Computed values

[PBEsol] tantalum substituted on the Al sublattice at the symmetric (101)[010] tilt grain boundary in θ-CuAl2, boundary loaded with 1.08 solute atoms per nm² (remark: not checked against measurements; a lower structure of the clean boundary exists): segregation energy from the same sort of site in bulk CuAl2 (negative if bound) at the most stable site = -0.09 eV